compound & space group & functional & remark & magnetic moment [μB per atom] \\
\hline
trigonal barium silicide & - & r2SCAN+rVV10 & - & 0.00 \\
triclinic ordered Sr$_{0.5}$Ca$_{0.5}$AlSiN$_3$ & #1 & HSE06+D3 & - & 0.00 \\
V6PtGa & Pm-3 & r2SCAN+rVV10 & the magnetic order is undecided & 0.00 \\
orthorhombic Cr$_5$O$_{12}$ & #60 & r2SCAN+U & - & 0.00 \\
trigonal Bi$_4$SrTe$_7$ & #164 & optB86b-vdW & - & 0.00 \\
cubic Ge$_2$Ir & #225 & r2SCAN & - & 0.00 \\
cubic O$_{24}$Pb$_8$VZr$_7$ & #221 & r2SCANh & the magnetic order is undecided & 0.03 \\
monoclinic MoO$_5$Pa & #15 & r2SCAN & - & 0.00 \\
tetragonal AgCuY$_2$ & #123 & r2SCAN & - & 0.00 \\
orthorhombic CaNi$_4$Si & #65 & r2SCAN & - & 0.00 \\
rhombohedral Bi$_2$Ti$_3$ & #166 & r2SCAN & - & 0.00 \\
monoclinic AsMnSe$_4$ & #12 & r2SCAN+rVV10 & the magnetic order is undecided & 0.40 \\
orthorhombic Bi$_8$Ca$_3$Pd$_4$ & #55 & r2SCAN+rVV10 & - & 0.00 \\
Ni4TiGeO8 & F-43m & r2SCAN+U & - & 0.00 \\
CeCoAl4 intermetallic & No. 51 & PBEsol & - & 0.15 \\
orthorhombic CrMg$_7$Mo$_{16}$O$_{32}$ & #23 & r2SCAN+U & the magnetic order is undecided & 0.00 \\
monoclinic Cs$_7$NaPd$_4$I$_{24}$ & Cm, No. 8 & HSEsol & - & 0.00 \\
monoclinic CuIIn$_2$Se$_3$ & #8 & r2SCAN & - & 0.00 \\
In16Ge15OsTe48 & P31m & r2SCAN+rVV10 & - & 0.00 \\
orthorhombic ordered Mg$_{0.4}$Cd$_{0.2}$Zn$_{0.4}$S & #36 & r2SCAN & - & 0.00 \\
GaAlN2 & Pna21 & HSE06 & - & 0.00 \\
Sc6RuBi2 & P-62m & r2SCAN & the magnetic order is undecided & 0.07 \\
orthorhombic Hf$_3$N$_2$O$_3$ & #63 & r2SCAN & - & 0.00 \\
tetragonal ordered Hg$_{0.5}$Cd$_{0.25}$Zn$_{0.25}$S & #121 & r2SCAN+rVV10 & - & 0.00 \\
hexagonal AgScSn & #189 & r2SCAN & - & 0.00 \\
cubic Pt$_6$SmZr & #225 & r2SCAN & 4f moments left out & 0.00 \\
triclinic AgCo$_7$O$_{48}$Sr$_{16}$Te$_8$ & #2 & r2SCAN+U & the magnetic order is undecided & 0.03 \\
cubic MoN$_4$Sc$_3$ & #217 & r2SCAN+rVV10 & - & 0.00 \\
hexagonal Al$_2$BFe$_6$ & #189 & r2SCAN & - & 1.61 \\
hexagonal CuSnY & #186 & r2SCAN & - & 0.00 \\
RbAu3Se2 & P-3m1 & r2SCANh & - & 0.00 \\
cubic Ca$_{48}$GaGe$_7$O$_{64}$ & #225 & r2SCAN & - & 0.00 \\